[r2SCAN+rVV10] Cl16 K8 Pb3 Sr1 [C2/m]: net magnetic moment μ = 0.00 μB/atom
[r2SCANh] Cr1 O16 Sn7 [C2] (remark: the magnetic order is undecided): net magnetic moment μ = 0.08 μB/atom
[DFT-r2SCAN] Co1 Ge15 O56 Sc16 [R3̄m] (remark: the magnetic order is undecided): net magnetic moment μ = 0.01 μB/atom
[HSEsol] LN-type zinc metatitanate: net magnetic moment μ = 0.00 μB/atom
[r2SCAN+rVV10] Ag3 Se8 Sn4 [C2/m]: net magnetic moment μ = 0.00 μB/atom
[r2SCAN+U] FeO (iron monoxide) [C2/c]: net magnetic moment μ = 0.00 μB/atom
[r2SCAN+rVV10] La4 Sb3 [I4̄3d]: net magnetic moment μ = 0.00 μB/atom
[r2SCAN+rVV10] Ag2 Ge1 Se4 Zn1 [I4̄]: net magnetic moment μ = 0.00 μB/atom
[DFT-r2SCAN] Mn4FeGe [P-6m2]: net magnetic moment μ = 1.57 μB/atom
[DFT-r2SCAN] Ge1 Li3 Na1 O4 [I4/m]: net magnetic moment μ = 0.00 μB/atom
[r2SCAN+rVV10] As3 Ge2 Li1 [Cc]: net magnetic moment μ = 0.00 μB/atom
[DFT-r2SCAN] Zr6ZnTe2 [P-62m]: net magnetic moment μ = 0.00 μB/atom
[r2SCAN+rVV10] Mn2 Na2 S3 [C2/c]: net magnetic moment μ = 0.00 μB/atom
[DFT-r2SCAN] Gd1 Ni1 Rh1 [Imma]: net magnetic moment μ = 2.33 μB/atom
[DFT-r2SCAN] N3 Tl1 Y4 [P6₃/mmc]: net magnetic moment μ = 0.00 μB/atom
[r2SCAN+rVV10] ScPd [Pm-3m]: net magnetic moment μ = 0.00 μB/atom
[r2SCAN+rVV10] Ba1 Cu1 [P6₃/mmc]: net magnetic moment μ = 0.00 μB/atom
[r2SCAN+rVV10] Ba3Sb2S7 [P1]: net magnetic moment μ = 0.00 μB/atom
[PBE0] Hf1 O3 Zn1 [R3̄c]: net magnetic moment μ = 0.00 μB/atom
[DFT-r2SCAN] Ba1 O4 Tm2 [Cmcm] (remark: 4f moments left out): net magnetic moment μ = 0.00 μB/atom
[DFT-HSE06] Ag2 Ge1 Se4 Sr1 [I4̄]: net magnetic moment μ = 0.00 μB/atom
[DFT-r2SCAN] Al4 Fe5 Tc1 [P4/mmm]: net magnetic moment μ = 0.00 μB/atom
[r2SCAN+rVV10] YAgBi2 [P4/nmm]: net magnetic moment μ = 0.00 μB/atom
[DFT-r2SCAN] B1 N3 Zr4 [R3̄m]: net magnetic moment μ = 0.00 μB/atom